Relaxed structures from a DFT study of the aqueous cleavage of the Si-O bond of Si(OH)3-OPO(OH)2 (a cluster model of phosphosilicate glass) by HF with H3O⁺; 3 further explicit waters, its parts already together

They can include metastable forms and fragments. Learned potentials proposed many of the starting structures.

The reactants' complex (1 F, 15 H, 11 O, 1 P and 1 Si atoms, charge +1, singlet), relaxed in B3LYP-D4 in a continuum of water:
29
pbc="F F F"
O -0.472 0.661 2.947
P -0.17 0.995 1.524
O 1.062 1.944 1.472
O -1.379 1.673 0.817
O 0.209 -0.262 0.668
Si 0.052 -1.794 0.107
O -0.018 -2.736 1.446
O 1.32 -2.233 -0.778
O -1.357 -1.753 -0.722
F 1.624 -0.87 -2.981
O -0.538 -1.662 3.792
O 0.555 1.221 -2.727
O 1.857 2.769 -0.867
O -1.873 0.815 -1.563
H 1.358 2.28 0.562
H -1.6 1.394 -0.141
H 0.184 -3.685 1.407
H 1.476 -1.771 -1.646
H -1.655 -2.525 -1.228
H 1.134 0.092 -2.856
H -1.431 -1.892 4.111
H -0.537 -0.642 3.478
H -0.363 -2.198 2.956
H 1.037 1.78 -2.067
H -0.357 1.092 -2.359
H 2.822 2.682 -0.947
H 1.675 3.714 -1.008
H -2.709 1.068 -1.985
H -1.907 -0.158 -1.414

An intermediate (1 F, 15 H, 11 O, 1 P and 1 Si atoms, charge +1, singlet), relaxed in B3LYP-D4 in a continuum of water:
29
pbc="F F F"
O 2.563 -1.312 0.177
P 1.037 -1.174 0.067
O 0.413 -2.238 0.996
O 0.605 -1.536 -1.406
O 0.549 0.225 0.398
Si 0.428 1.825 -0.472
O 1.691 2.361 0.483
O -1.154 1.895 0.092
O 0.746 1.021 -1.908
F 0.279 3.328 -1.252
O -2.26 -1.634 -1.815
O -2.737 -0.126 0.177
O -1.925 -1.816 2.035
O 3.732 0.687 1.045
H -0.52 -2.086 1.369
H 0.665 -0.695 -1.948
H 1.95 3.281 0.321
H -2.1 0.675 0.16
H 0.762 1.565 -2.709
H -1.634 2.7 -0.155
H -1.289 -1.751 -1.789
H -2.451 -1.246 -2.684
H 3.033 1.383 0.916
H -2.567 -0.694 -0.673
H -2.477 -0.712 0.95
H -2.488 -2.608 2.095
H -1.841 -1.482 2.945
H 3.103 -0.475 0.584
H 3.887 0.637 2.002
